| Formula | Case | Method | Remark | Minimum harmonic wavenumber among the band's modes [cm^-1] | max. harmonic freq. in the band [cm^-1] | Harmonic wavenumber for polarization perpendicular to the surface [cm^-1] | Harmonic wavenumber ν̃ probed by an in-plane electric field [cm^-1] |
|---|---|---|---|---|---|---|---|
| Si(100)-(2×1), with one H on each dimer atom | band of the O-C stretch of CH3 bonded to O (mixed with the skeletal bend at Si bonded to C, two O and Si; 3 modes per cell) at the reacting site after the step Si-H* + Si(nPr)(OMe)3 → Si-Si(nPr)(OMe)2* + MeOH, 1.2 nm² cell | r2SCAN+rVV10 | the product may have lower forms | 1077 | 1104 | 1078 | 1087 |
| β-Si3N4(0001) surface terminated with 6.0 NH2 and 6.0 NH per nm² | band of the bend of NH bonded to two Si (2 modes per cell) at the reacting site after the step N-H* + SiH3(NiPr2) → N-SiH3* + HNiPr2, 1.5 nm² cell | r2SCAN+rVV10 | such values missed their lab check in r2SCAN+rVV10; the product may have lower forms | 1183 | 1203 | 1203 | 1192 |
| α-cristobalite SiO2(101) with 4.9 single silanols per nm² | band of the bend of OH bonded to Si (the 3rd highest in wavenumber of 3 such; 3 modes per cell) at the reacting site after the step O-H* + Si(nPr)(OMe)3 → O-Si(nPr)(OMe)2* + MeOH, 1.6 nm² cell | r2SCAN+rVV10 | such values missed their lab check in r2SCAN+rVV10; the product may have lower forms | 901 | 935 | 935 | 910 |